First-principles data

## Cd₃Zn₅Se₄Te₄ in R3m, point defect Br_Se (site 2 of 4), doped with 25% bromine
PBEsol+U results
remark: doubtful
net spin moment of the cell: 0.134 μB
largest spin moment on one atom: 0.029 μB